Simulation summary

crystal	symmetry	case	functional	remark	valence band maximum below the vacuum level [eV]
hexagonal LaBr3	No. 176	(0001) slab, film thickness 6.7 Å	r2SCAN+D4	-	6.79
NaLiBe2As2	P-3m1	(11-20) surface, 5.7 Å film	DFT-LDA	-	4.78
InGeS3	No. 162	atomically thin sheet, 2L	HSE06+D3	-	6.79
AcCuF6	No. 166	(11-20) slab, film thickness 7.1 Å	GGA-PBEsol	-	8.71
Ba2AuP	-	slab cut parallel to the (110) plane, ~8 Å thick, indexed on the ordered crystal's axes	DFT-LDA	-	3.20
CaPb4S5	No. 71	(010) slab, film thickness 8.8 Å	HSE	-	4.69
Sc2Se3	-	Pb dopant on a Sc site in a sheet, site fraction 1/14	r²SCAN	doubtful	6.52
CdHg4STe4	No. 44	(100) slab, film thickness 6.8 Å	HSE	-	5.53
PbSnTe2	-	slab cut parallel to the (11-20) plane, approx. thickness: 9 Å, orientation: {110} (parent cubic basis), substitution: S for outermost Te	GGA-PBEsol	-	4.45
RbHgF2Br	No. 11	(010) slab, film thickness 9.7 Å	HSE12s	-	7.35
Ba2CuP2O8	-	slab cut parallel to the (001) plane, ~13 Å thick, outermost O replaced by S	HISS	-	7.59
Ag2GeSTe2	No. 36	(100) slab, film thickness 19.5 Å	HSE	-	5.38
Bi2Se2Te	No. 160	atomically thin sheet, 1L	rVV10	doubtful	5.59
Rb2TiCl4Br2	No. 139	(100) slab, film thickness 3.6 Å	HISS	-	7.89
PbSnO3	No. 148	(11-20) slab, film thickness 8.2 Å	DFT-LDA	-	6.44
In2PSb	-	(110) film, about 9 Å thick, with As for the outermost P	HISS	-	5.35